1. ScLa2FeO6 (R-3): r2SCAN (remark: not the ground state) largest spin moment on one atom 3.932 μB
2. WMoSi4 (Cmmm), (010) surface, 15.8 Å film: SevenNet-0 (machine-learned potential) surface energy 1.16 J/m2